Computed values

Ti4CoRu5Ir2Al4 in Imm2 (middle pair) was studied in r2SCAN+SOC, where its mean density of states in a window of roughly ±0.4 eV centred on EF equals 0.237 states/eV per atom.
Within DFT (LDA), the (110) surface of VMn2Zn in P4/mmm (8.2 Å film) (remark: doubtful) is found to have a magnetization M of 0.9 μ_B/atom.
a rutile SnO2(101) slab in P4_2/mnm, No. 136 (5.3 Å thick film) was studied in hybrid DFT (HSE06), where its mean distance to the closest neighbouring atom equals 1.986 Å, its film thickness measured between the outermost atomic centers equals 4.285 Å and its shortest interatomic distance equals 1.955 Å.
Within hybrid DFT (HSE06), Zn_Mo in scheelite-type CaMoO4 (1 out of 4) is found to have a calculated energy gap between occupied and unoccupied states of 3.005 eV, a total spin moment per cell of 4 Bohr magnetons and a maximum spin magnetic moment on a single atom of 0.737 Bohr magnetons.
the Fe-Ru-Ir compound Fe2RuIr8 in C2/m, No. 12 was studied in PBEsol+DMFT (remark: not the ground state), where its largest paramagnetic-state d-shell local moment at long times equals 1.247 Bohr magnetons, its largest unscreened (instantaneous) d-shell local moment equals 2.176 Bohr magnetons and its effective mass enhancement equals 1.697.
ZnCPN in Fdd2, No. 43 was studied in OFR2 (remark: doubtful: it includes the strain energy of another functional's geometry), where its formation energy referenced to the I-42d phases of ZnCN2 and ZnCP2 equals 11.33 meV/atom.
V_N^{0} in MgScNO in P4/mmm, No. 123 (relative to the pure elements, supercell of 32 atoms) was studied in SevenNet-0 (machine-learned potential), where its E_f equals 4.0 eV.
Within DD-PBE0, N_O (site 4 of 4) in MgO8Cl2 in P2_1/c, No. 14 (1 out of 32) is found to have a calculated energy gap between occupied and unoccupied states of 5.742 eV, a total spin moment per cell of 1 Bohr magnetons and a maximum spin magnetic moment on a single atom of 0.544 Bohr magnetons.
The (110) face of Hf-Pd compound Hf3Pd5 in P4/mmm, No. 123 (4.8 Å thick film) was studied in DFT (r2SCAN), where its mean density of states in a window of roughly ±0.2 eV centred on EF equals 0.817 states/eV per atom.
Within DFT (r2SCAN), Sb substituting for Ge (next to 4 Sn) in SnGe2 in I-4m2 (1 in 20) is found to have a mean density of states in a window of roughly ±0.4 eV centred on EF of 0.155 states/eV per atom.
Within hybrid DFT (HSE06), a Ge3Si6C(11-20) slab in R3m, No. 160 (5.6 Å thick film) (remark: doubtful: the cells may differ in a second way, such as a distortion that only some of them made, so their differences needn't come from the stated change) is found to have a mean density of states in a window of roughly ±0.2 eV centred on EF of 0.200 states/eV per atom.
Bi substituting for Te in Rb2Cu2HfTe4 in C222 (1 in 16) was studied in hybrid DFT (HSE06), where its calculated largest gap near EF equals 0.940 eV, its calculated energy gap between occupied and unoccupied states equals 0.771 eV, its total spin moment per cell equals 1 Bohr magnetons and its maximum spin magnetic moment on a single atom equals 0.257 Bohr magnetons.
Within DFT-PBEsol, ScNbPt2Sn2 in Pmn21 is found to have a bulk modulus B of 145 GPa.
Within PET-OMAD-S (machine-learned potential), the (001) face of Mg3MoN3 (magnesium molybdenum nitride) in Cmcm, No. 63 (4.4 Å thick film) is found to have a surface energy per unit area of 0.9 J/m^2.
The (10-10) surface of MnFeAs in P-62m (21.4 Å film) was studied in r2SCAN+rVV10 (remark: doubtful: it includes the strain energy of another functional's geometry), where its surface energy per unit area equals 1.6 J/m^2.
AgAu3Hg4Se2S2 in P1, No. 1 was studied in r2SCANh, where its calculated band gap Eg equals 1.1 eV.
Within rev-vdW-DF2, SbPS3 in Pmn2_1, No. 31 is found to have a V/N of 23 Å³ per atom.
Within PET-OMAD-S (machine-learned potential), LiBa2Sr2B3N6 in Fmmm, No. 69 (remark: doubtful: the cell and its end members may not have kept one structure) is found to have a formation energy referenced to the Im-3m phases of LiSr4B3N6 and LiBa4B3N6 of -2.034 meV/atom.
Al_Co^{0} in Co-Al compound CoAl11 in P-3m1, No. 164 (calculated in a cell of 48 atoms) was studied in DFT-PBEsol, where its mean density of states in a window of roughly ±0.4 eV centred on EF equals 0.445 states/eV per atom, its spin polarization near the Fermi level equals -1.87 % and its maximum spin magnetic moment on a single atom equals 0.305 Bohr magnetons.
Within LDA+U, a free-standing 2D crystal of MnS2O6F2 in P-3, No. 147 (2 monolayers) is found to have a maximum spin magnetic moment on a single atom of 4.642 Bohr magnetons and a hole conductivity effective mass (directional harmonic mean) of 1.874 m0.
LaPtAlSi2 in I4mm was studied in HISS, where its calculated band gap Eg equals 0.0 eV.
The (101) face of Ag-Cu compound Ag9Cu in P4/mmm, No. 123 (11.3 Å thick film) was studied in hybrid DFT (HSE06) (remark: doubtful), where its WF equals 4.1 eV.
the Y-Rh-Pd-Sn compound Y3RhPd2Sn3 in P-62m, No. 189 was studied in hybrid DFT (HSE06) (remark: doubtful: it includes the strain energy of another functional's geometry), where its ΔHf equals -1.1 eV per atom.
Within r2SCAN+rVV10, the (110) face of Hf-Ta-Mo compound HfTa5Mo4 in P4/mmm, No. 123 (6.8 Å thick film) is found to have a surface energy per unit area of 3.0 J/m^2.